CsIBr2 [Pnma, No. 62]; DFT (r2SCAN); high-frequency dielectric constant ε∞ (r2SCAN) 3.71